{"formula": "cubic K4SnTe4", "sg": "P-43m", "xc": "GGA-PBEsol", "remark": "doubtful", "static dielectric constant": 9.3}
{"formula": "rhombohedral PbSi4C5", "sg": "R3m", "xc": "GFN1-xTB (tight binding)", "lowest optical phonon at the zone centre (negative if imaginary) [cm⁻¹]": 78.60}